bixbyite In2O3 (Ia-3), Mo substituting for In, charge +1, spin 1, on the In site with 6 O at a mean 2.19 Å, about C2 symmetry, nucleus: In with 6 O at 2.13 to 2.28 Å, 3.85 Å from the atom with the most spin, mean of 2 alike | DD-PBE0 on HSE06 geometries | e²Qq/h of ¹¹⁵In 178 MHz | integrated spin magnetization in the atom's Voronoi volume 0.003 electrons